First-principles data

1. CsScS2O8 [P-3m1], on the lattice of RbScS2O8: PBE0-1/3+SOC theoretical smallest direct gap 8.027 eV
2. rhombohedral HgZnSSe [R3m]: HSE06 theoretical smallest direct gap 1.210 eV